DFT results

According to transition-state theory on RPBE with r2SCAN+rVV10's prefactor, a lone Mo adatom on the Si-alloyed W(110) surface, with Si in 25% of top-layer sites (remark: not checked against measurements; the added element's arrangement is assumed; the prefactor is assumed, and may be tenfold off) has a rate per path of the adatom exchange mechanism with a surface-layer atom at 25 °C of 1800 s⁻¹, a rate per path of the adatom exchange mechanism with a surface-layer atom at 100 °C of 140000 s⁻¹, a rate per path of the adatom exchange mechanism with a surface-layer atom at 250 °C of 2e+07 s⁻¹ and a rate per path of the adatom exchange mechanism with a surface-layer atom at 400 °C of 3.2e+08 s⁻¹.
At the optB88-vdW//rev-vdW-DF2 level, the reaction Mo((CH3)3CN)2N* → Mo((CH3)3CN)N* + (CH3)3CN* on Mo/N-terminated β-Mo2N(001) (remark: the same calculation in rev-vdW-DF2 missed its lab check; the program warned about an electronic state; the saddle has no imaginary mode on a rigid slab) shows an activation energy from the adsorbed reactant of 0.87 eV.
According to DD-PBE0, F on O's site in amorphous InGaZnO4 (cooled at 3 K/ps) (at an O site originally bonded to Ga at 1.84 Å, Ga at 1.86 Å, In at 2.20 Å) (remark: a learned potential made the glass; not checked against measurements; one site in one model) has an incorporation energy of ½F₂ into the O vacancy (initial charge 0, final charge +1, Fermi energy at the CBM, negative if exothermic) of -3.76 eV and an incorporation energy of ½F₂ into the O vacancy (initial charge +2, final charge +1, Fermi energy at the CBM, negative if exothermic) of -6.43 eV.
At the PW6B95-D3(BJ)//ωB97X-D3(BJ) level, the gas-phase complex formed between PtCl₂(CO)₂ and (CH₃)₃CNH₂ before protolysis releases HCl and leaves Pt((CH₃)₃CNH)Cl(CO)₂ (total electron spin 0) (remark: not checked against measurements) shows an enthalpy at 298 K with respect to the infinitely separated reactants of -30.3 kJ mol⁻¹.
According to r2SCAN with HSE06 band edges, a Co-on-Ti substitution in tetragonal perovskite TiBaO₃ (under the most favourable growth conditions for the dopant, Δμ_Co = -1.57 eV and Δμ_Ti = -8.32 eV relative to the elemental phases) (remark: the perfect host is probably unstable at 0 K; not checked against measurements) has a formation energy at the VBM for charge state -3 of 6.94 eV and a formation energy for EF in the middle of the band gap of 0.58 eV.
At the ωB97M-V//ωB97X-D3(BJ) level, gaseous AlF2(py) (name: difluoro(pyridine)aluminium) (remark: not checked against measurements; a ground state's spin is unsure; spin-contaminated) shows an adiabatic electron affinity of 1.02 eV.
At the RPBE + transition-state theory with r2SCAN vibrations level, the Au adatom on Al/Au-terminated fluorite AuAl2(110) (bulk-terminated surface) (remark: the same calculation in r2SCAN missed its lab check on pure metals' adatoms; may depend on the cell's size; this ideal face wouldn't be stable in equilibrium) shows a log10 of the single-defect diffusivity transverse to [-110] in cm² s⁻¹ at 300 °C of -10.7.
According to hybrid DFT (HSE06), a Ga vacancy near the interface of Al2O3 on GaN(0001) (3.4 Å into the GaN from interface 1, the Ga face, (0001), of GaN against Al2O3, at a site bonded to 4 N) (remark: one site in one model; this method missed its lab check) has an a_iso (14N, atom with the most spin, q = -2) of 38.2 MHz.
According to r2SCAN-D4//ωB97X-D3(BJ), the gas-phase ion-pair formation e⁻ + GaBr3(thf) → GaBr2(thf)⁺ + Br⁻ + e⁻ (thf: tetrahydrofuran) (remark: not checked against measurements) has a 0 K thermochemical threshold energy of 6.76 eV.
According to LAK on r2SCAN geometries, an O atom (bonded to 4 In; to 3 In without the defect; 2.58 Å from the defect) at an O vacancy holding one H (charge +1; as H on metal; the missing O was bonded to 3 In; nearest metals In at 2.0 Å, In at 2.0 Å, In at 2.2 Å, Ga at 3.5 Å and Zn at 3.7 Å) in amorphous indium gallium zinc oxide with an atomic ratio of In:Ga:Zn = 3:1:2 (remark: such values missed their lab check; a learned potential made the glass) has a C_Q (e²qQ/h) of ¹⁷O of 2.52 MHz.
According to r2SCAN on r2SCAN+rVV10 geometries, an N atom (in C10H28N5Ta; bonded to 2 C and Ta; N-C 1.32 to 1.47 Å, N-Ta 2.23 Å) of reacted Ta(NMe2)5 (split into C10H28N5Ta (on Ir and O) and 2 × H (on Ir)) on Ir(111), with a quarter layer of O in fcc hollows (2×2) (coverage 0.98 per nm²) (remark: other products may be lower) has a Bader effective charge of nitrogen in the ground state of -1.33 e, a final-state Bader charge of N, including the core-hole charge of -1.26 e and a gain in QTAIM electron population of the adsorbate due to the core hole (exaggerates the charge transfer) of 0.75.
At the vdW-DF2 level, Si₂Cl₆ adsorbed on the Mo(110)(2×1)-O surface with O in threefold hollows at 1/2 ML (coverage 0.89 per nm², reacted: split into Si2Cl4 (on O) and 2 × Cl (on Mo), 2 Si-Cl bonds opened) (remark: not checked against measurements; other products may be lower) shows a reactive adsorption energy from the gas (negative if exothermic) of -2.29 eV.
According to PBE0-D3(BJ)//ωB97X-D3(BJ), the gas-phase dissociative ionization e⁻ + CrO2HEt → CrO2H⁺ (rearranged) + C2H5 + 2 e⁻ (remark: not checked against measurements; the double hybrid and the other functionals disagree) has a 0 K thermochemical threshold energy of 9.35 eV.
According to DFT (r2SCAN), Ge in fcc Cu: grain-boundary diffusion, Σ9 (221)[1-10] symmetric tilt (remark: this method missed its lab check) has an excess energy of Ge on a substitutional site over the most favorable Ge configuration there of 0.00 eV, an energy of the Ge–vacancy complex on Cu sites above the most stable Ge configuration there of 0.55 eV and a relative energy of the Ge interstitial or interstitialcy, referenced to the most stable Ge state there of 0.95 eV.
At the one-shot HSE06 on r2SCAN+rVV10 orbitals and geometries level, a vacuum-separated ZrO₂ (111) slab containing 5 cation planes and constructed from the non-centrosymmetric orthorhombic structure (space group Pca2_1) (c-axis polarization, 1 H₂O added to each side of the slab, in-plane cell area 46 Å²) (remark: not checked against measurements) shows an energy of the parent bulk crystal relative to the bulk monoclinic (P21/c) phase of 62.4 meV per cation.
At the rev-vdW-DF2//r2SCAN+rVV10 level, the reaction HfCl4 → HfCl3* + Cl* on Pt(111) (clean surface) (1.07 nm² supercell) (remark: not checked against measurements; its electronic state is in doubt) shows a reaction energy to the adsorbed products, relative to the separated reactants of -1.45 eV.
According to r2SCAN with semicore states, a Ga atom (bonded to 5 O at 1.87 to 1.96 Å) (the higher in coupling of 2 such) in amorphous Ga₂O₃ (pristine, quenched model 3) (remark: such values missed their lab check; a learned potential made the glass) has a nuclear quadrupole coupling constant C_Q of ⁷¹Ga of 16.2 MHz.
According to DLPNO-CCSD(T)/CBS//B3LYP-D4 plus ωB97M-V/SMD solvation with no outer waters and a literature proton hydration energy, the formation of [SiF(OH)₄]⁻ from [SiF(OH)₃] and H₂O in aqueous solution with release of H⁺ (remark: the same calculation in ωB97M-V/SMD missed its lab check; the method's mean absolute error on like measurements is 4.4 log units) has a pKa value at 25 °C of 12.0.
According to r2SCAN on r2SCAN+rVV10 geometries, (Sr_Hf, V_O) defect pair at the 180° domain wall parallel to (010) in the polar orthorhombic Pca2₁ phase of Hf₀.₅Zr₀.₅O₂ (with the tetragonal pattern reversed and the polar layers in register, which is locally Pbca, cations ordered in planes that alternate along c, charge 0, defect at (0, 0, 0) and (0.25, -0.25, 0.25) of the non-polar parent's cell, 3-fold O site, one defect per 53 Å² of wall) (remark: not checked against measurements) has an Eb to the domain wall (positive if attractive) of 0.126 eV and an absolute energy difference between the two domains of 0.000 eV.
According to transition-state theory on rev-vdW-DF2//r2SCAN+rVV10 (no better than guessing on published processes), the initial uptake of MoCl5 after the inhibitor aniline (100 Pa; a layer with a one-molecule gap in each cell wherever it stays) on uncovered Mo(110) compared with a SiOCH surrogate, methylated amorphous SiO₂ carrying 2.8 Si-bound CH₃ and 1.4 OH per nm² (precursor pressure of 10 Pa) (remark: this method missed its lab check on sticking probabilities; first steps on ideal surfaces, not a film's selectivity; one patch of a glass that a learned potential made; the slab may have a lower form; this approach missed its lab check on selectivity; uptake on Mo(110) may be too high; uptake on SiOCH is rough) has a base-10 logarithm of the uptake rate on Mo(110) relative to SiOCH at 250 °C of 4.2, a base-10 logarithm of the uptake rate on Mo(110) relative to SiOCH at 400 °C of 4.3 and a base-10 logarithm of the uptake rate on Mo(110) relative to SiOCH at 550 °C of 4.4.
At the PBE0-D3(BJ)/SMD//B3LYP-D4 level, the aqueous cleavage of the Si-O bond of Si(OH)2-O in the ring Si(OH)2O(Si(OH)2O)3 (a cluster model of SiO2) by H3PO4 (extra explicit waters: 3, etchant: 1 M, mechanism: associative) (remark: this method missed its lab check) shows a relative Gibbs energy of the pre-reactive complex (25 °C, separated reactants as zero) of -20.4 kJ mol⁻¹, a ΔG‡(TS1) vs. separated reactants (Si–O formation, 25 °C) of 41.8 kJ mol⁻¹, a Gibbs free energy of the intermediate (adduct) relative to the separated reactants at 25 °C of 37.5 kJ mol⁻¹, a G_rel of transition state 2 (H transfer and Si–O bond rupture, 25 °C, zero at the isolated reactants) of 54.8 kJ mol⁻¹ and a relative Gibbs energy of the post-reaction complex (25 °C, separated reactants as zero) of 2.5 kJ mol⁻¹.
According to hybrid DFT (HSE06), a complex of a B-on-Si substitution and an Al-on-Si substitution in quartz (SiO₂) (P3₂21) (charge state -1, total spin 1/2, approximate point group C1) (remark: HSE06, which gave the structure, may spread the hole too far) has a net unpaired spin on all aluminum atoms combined of 0.00 electrons, a net unpaired spin on all boron atoms combined of -0.01 electrons, a net unpaired spin on all oxygen atoms combined of 1.02 electrons and a net unpaired spin on all silicon atoms combined of 0.00 electrons.
At the DFT (r2SCAN) level, a complex of an interstitial H atom and a vanadium-on-Si substitution in 4H-SiC (P6₃mc) (4H polytype, charge +2, C3v symmetry, local vibrational mode: the only one found about its light atoms, mainly a stretch of C-H) (remark: further local modes may be missing) shows a deuterium isotopic shift Δν in the harmonic approximation (D substituted for the defect H) of -849.4 cm-1, a ν(H)/ν(D) (harmonic, H → D at the defect) of 1.372 and a change in harmonic vibrational frequency when carbon-13 replaces one carbon-12 atom 1.09 Å from the defect's hydrogen of -7.2 cm-1.
At the ωB97X-D3(BJ) level, gaseous HfCl3 (name: hafnium trichloride) shows a Hirshfeld charge q(Hf) of 0.57 e, a charge on each chlorine atom by Hirshfeld partitioning of -0.19 e, a Hirshfeld Nα − Nβ for the Hf atom of 0.95 and a Hirshfeld spin on each Cl of 0.02.
At the DFT-PBEsol level, S solute atom at a CSL interface of Ir(111) and Ti(0001) (1 solute per 1.02 nm², 16:13 surface unit cell match, twist angle 13.9°, Ti strain 2.7% and 2.7%) (remark: the same calculation in r2SCAN missed its lab check; an idealized interface, with no sites tried inside the Ti; the interface's composition is only metastable; a lower structure may exist; a lower, rearranged form isn't counted; the conductor would break within itself first) shows a Rice-Wang change in work of separation per solute atom, solute on the Ir fracture surface (negative if embrittling) of -3.24 eV.
According to DFT (r2SCAN), SiGe (F-43m) with In on 3.7% of the Ge sites (8.7×10²⁰ cm⁻³) (ordered alloy, periodic array of neutral dopants, at the undoped r2SCAN lattice, no spin-orbit coupling) (remark: not checked against measurements) has a valence band edge shift due to doping (lowest split component) of -0.601 eV, a spectral weight of the lowest sublevel of the split valence band edge of 15 %, a doping-induced shift of the second-lowest sublevel of the split valence band edge of 0.225 eV and a spectral weight in the next-to-lowest level arising from valence band edge splitting of 83 %.
According to hybrid DFT (HSE06), a silicon–nitrogen divacancy in beta-Si₃N₄ (N site type: 3 × Si at mean 1.73 Å, spin polarization 0 μB at q = -1 and 1 μB at q = -2, metastable minimum used for q = -1) (remark: a lower electronic state was found; one charge is never the lowest (negative U)) has a ΔQ (-1/-2) of 0.73 amu^½ Å and a largest shift in atomic position between the relaxed -1 and -2 charge states of 0.09 angstrom.
According to PBE0-D3(BJ)/SMD//B3LYP-D4, Ge–O bond cleavage in GeF₃-OSiH₃ (a cluster model of SiGe oxide) by HF and H₃O⁺ in aqueous solution (associative mechanism, not the lowest pathway located, 3 additional explicit waters, preformed etchant complex at 1 mol/L) (remark: this method missed its lab check; rough, as a constrained structure stands in for a saddle; the vibrations don't confirm a saddle) has an overall free-energy barrier ΔG‡ (25 °C, largest climb from the reactants or any earlier minimum) of 41.3 kJ mol⁻¹.
According to scalar-relativistic LDA, the isolated neutral Ge–Pb diatomic system (pair energy minus the sum of the isolated-atom energies, lowest state found) (remark: not checked against measurements; lacks spin-orbit coupling, which matters here) has a potential energy of interaction with the atoms 1.1 Å apart of 132.9 eV, a potential energy of interaction with the atoms 1.2 Å apart of 82.99 eV, a potential energy of interaction with the atoms 1.3 Å apart of 52.01 eV, a potential energy of interaction with the atoms 1.4 Å apart of 32.40 eV, a potential energy of interaction with the atoms 1.5 Å apart of 19.78 eV and a potential energy of interaction with the atoms 1.6 Å apart of 11.58 eV.
At the RPBE on r2SCAN+rVV10 geometries level, one Na atom on free-standing monolayer h-BN with a single B vacancy whose 3 rim atoms are replaced by O (remark: the same calculation in r2SCAN+rVV10 missed its lab check) shows an adsorption energy at the most stable site, relative to the isolated atom (positive = bound) of 0.06 eV, a transition-state energy for penetration relative to the free atom of 3.33 eV, an energy change from an adatom on the pristine sheet to the most stable site of -0.09 eV and an energy change from an adatom on the pristine sheet to the transition state for crossing the sheet of 3.31 eV.
At the r2SCAN+rVV10 level, Ga-doped polar orthorhombic Hf₀.₅Zr₀.₅O₂ (Pca2₁) with Ga on 12.5% of cation sites and charge-compensating vacancies on 3.12% of O sites ((111) epitaxial film, +2% biaxial strain, alloy modeled by one Hf₁₄Zr₁₄Ga₄O₆₂ SQS) (remark: not checked against measurements; the polar phase is strongly distorted) shows a lattice constant a of 5.279 angstrom, a cell length b of 5.035 angstrom and a lattice constant c of 5.119 angstrom.
According to ωB97X-D3(BJ), the product complex of the gas-phase ligand exchange Al(CH3CH(CH3)O)(CH3)2 + SiH2Cl2 → Al(CH3CH(CH3)O)(CH3)Cl + SiH2ClCH3 (total electron spin 0) has a S − ΣS(free reactants) at 298 K, 1 bar of -187.5 J/(mol K), a r(Al–Cl) for the extra bond linking the two reactants of 2.43 angstrom, a MBO of the extra Al–Cl bond between the two reactants of 0.42 and an overall charge on the first reactant's atoms by Hirshfeld (stockholder) partitioning of 0.01 e.